When Ni3Sb2 (Ibam) (+1% biaxial strain in the (001) plane) is calculated with PBEsol+DMFT, the largest lasting moment of a d shell in the paramagnet is 0.050 μB, the largest instantaneous moment of a d shell is 0.978 μB and the mass enhancement of the quasiparticles is 1.291. We ran PBEsol+DMFT on rhombohedral CrP₂Se₆ (R3, rhombohedral) (+3% isotropic strain within the (0001) plane) and found that its largest lasting moment of a d shell in the paramagnet is 2.827 μB and its largest instantaneous moment of a d shell is 3.178 μB. We ran PBEsol+DMFT on MgNi2 (Pnma) and found that its largest lasting moment of a d shell in the paramagnet is 0.153 μB, its largest instantaneous moment of a d shell is 0.947 μB and its mass enhancement of the quasiparticles is 1.732. We ran PBEsol+DMFT on trigonal WVS₃Se (P3m1, trigonal) (at 2 GPa) and found that its largest lasting moment of a d shell in the paramagnet is 0.481 μB, its largest instantaneous moment of a d shell is 1.814 μB and its mass enhancement of the quasiparticles is 1.466. We ran PBEsol+DMFT on tetragonal silver nickel aluminum telluride (AgNi₂AlTe₄) (I4̄2m, tetragonal) (at the lattice parameters of AgZn₂AlTe₄) and found that its largest lasting moment of a d shell in the paramagnet is 0.365 μB, its largest instantaneous moment of a d shell is 1.055 μB and its mass enhancement of the quasiparticles is 1.720. When tetragonal Hf₂Mn intermetallic (I4/mmm, tetragonal) is calculated with PBEsol+DMFT, the largest lasting moment of a d shell in the paramagnet is 0.555 μB, the largest instantaneous moment of a d shell is 1.877 μB and the mass enhancement of the quasiparticles is 1.269. When tetragonal manganese gallium germanide (MnGaGe) (P4/nmm, tetragonal) (+1% isotropic strain within the (001) plane) is calculated with PBEsol+DMFT, the largest lasting moment of a d shell in the paramagnet is 1.855 μB and the largest instantaneous moment of a d shell is 2.550 μB. When orthorhombic manganese iron gallium germanide (Mn₄Fe₂GaGe) (Pmmm, orthorhombic) is calculated with PBEsol+DMFT, the largest lasting moment of a d shell in the paramagnet is 2.124 μB and the largest instantaneous moment of a d shell is 2.752 μB.